Computed values

crystal; space group; case; method; remark; surface energy per unit area [J m⁻²]
BaIrIn2; Cmcm; (110) slab, 12.3 Å film; PET-MAD-S 1.6 (machine-learned potential); -; 0.91
MgB; R-3m; (11-20) slab, 6.2 Å film; r²SCAN; -; 1.66
silver antimony telluride (AgSbTe2); C2/m; (010) slab, 6.5 Å film; PET-OMat-S (machine-learned potential); -; 0.37
PtGaSi; P4/nmm; (100) surface, 10.2 Å film; HISS; doubtful: it includes the strain energy of another functional's geometry; 1.33